DFT results

| formula | system | theory | result |
|---|---|---|---|
| gaseous GaC13H27O2, the monomer of Ga2(C5H9O2)2(C4H9)4 (C5H9O2 has SMILES [O-]CC1CCCO1, C4H9 has SMILES [CH2-]C(C)C) | from the crystal with space group P-1, 1 formula unit per primitive cell, hypothetical packing copied from the Al analogue | rev-vdW-DF2 | electric dipole moment 4.41 D; lowest harmonic frequency ω_min 28 1/cm |
| gaseous WF4I2 | - | ωB97X-D3(BJ) | electric dipole moment 0.00 D |
| gaseous CuO(acac) | acac: acetylacetonate | ωB97X-D3(BJ) | electric dipole moment 5.07 D |
| gaseous Ce(C13H23)3 (C13H23 has SMILES C=C(C=C([CH2-])C(C)(C)C)C(C)(C)C) | from the P1̄ polymorph, 2 formula units per primitive cell | rev-vdW-DF2 | electric dipole moment 0.04 D; mean Ce-C bond length 2.882 Å |
| gaseous Al(NH2)2Cl | - | ωB97X-D3(BJ) | electric dipole moment 2.52 D |
| gaseous Ti(CH3CH(CH3)O)3(CH3) | - | ωB97X-D3(BJ) | electric dipole moment 2.63 D |
| gaseous NbCl5(py) | name: pentachloro(pyridine)niobium | ωB97M-V without VV10//ωB97X-D3(BJ) | electric dipole moment 6.33 D |
| gaseous Rh(C8H13O3)3 (C8H13O3 has SMILES CC([O-])=CC(=O)OC(C)(C)C) | from the crystal with space group P21/c, 4 formula units per primitive cell, hypothetical packing copied from the Fe analogue | rev-vdW-DF2 | electric dipole moment 3.43 D; mean Rh-O bond length 2.006 Å |
| gaseous MoO(OC6H5)(acac)2(OH) | acac: acetylacetonate | ωB97X-V | electric dipole moment 5.32 D |